HSE06 run on monoclinic HfO2(001) slab supported on non-crystalline SiO2, Hf atom (bonded to 6 O at 2.06 to 2.32 Å and 1 Hf at 3.44 Å; 2.3 Å from the defect's centre; 1.5 Å into the monoclinic HfO2 from the interface) at an O vacancy (charge -2; 0.2 Å into the monoclinic HfO2 from the interface) in a stack (remark: one small model of the interface) finished: hafnium partial atomic charge (IAO scheme, ground state) = 1.24 e
HSE06 run on HfO2 on In3GaZn2O8 (both amorphous), Hf atom (bonded to 7 O at 2.05 to 2.37 Å; 5.8 Å into the amorphous HfO2 from the interface) in a stack (remark: one small model of the interface) finished: hafnium partial atomic charge (IAO scheme, ground state) = 1.53 e
HSE06 run on HfO2 on (001)-oriented Si, Hf atom (bonded to 5 O at 1.97 to 2.21 Å and 1 Sb at 3.34 Å; bonded to the added Sb; 2.4 Å into the amorphous HfO2 from the interface) at a Si dangling bond (backed by three Si) with Sb in place of the Si (charge 0; 0.3 Å into the Si from the interface) in a stack (remark: one small model of the interface) finished: hafnium partial atomic charge (IAO scheme, ground state) = 1.50 e
HSE06 on HSE06+D3(BJ) geometries run on amorphous HfO2 on monolayer MoS2, Hf atom (bonded to 5 O at 1.93 to 2.13 Å; 2.6 Å from the defect's centre; 2.2 Å into the amorphous HfO2 from the interface) at an O vacancy (charge +2; 2.1 Å into the amorphous HfO2 from the interface) in a stack (remark: one small model of the interface) finished: hafnium partial atomic charge (IAO scheme, ground state) = 1.55 e
HSE06 run on HfO2 on InGaZnO4 (both amorphous), Hf atom (bonded to 6 O at 1.98 to 2.27 Å; 2.5 Å into the amorphous HfO2 from the interface) in a stack (remark: one small model of the interface) finished: hafnium partial atomic charge (IAO scheme, ground state) = 1.54 e
HSE06 run on HfO2 on Al2O3 (both amorphous), Hf atom (bonded to 5 O at 1.94 to 2.13 Å; 4.3 Å into the amorphous HfO2 from the interface) in a stack (remark: one small model of the interface) finished: hafnium partial atomic charge (IAO scheme, ground state) = 1.53 e
HSE06 run on HfO2 on InGaZn4O7 (both amorphous), Hf atom (bonded to 5 O at 1.93 to 2.25 Å; 2.4 Å from the defect's centre; 0.5 Å into the amorphous HfO2 from the interface) at an O vacancy with added 2 H (charge +4; 1.2 Å into the amorphous InGaZn4O7 from the interface) in a stack (remark: one small model of the interface; includes a wider rearrangement of the stack; the passivant doesn't stay bonded at the defect) finished: hafnium partial atomic charge (IAO scheme, ground state) = 1.53 e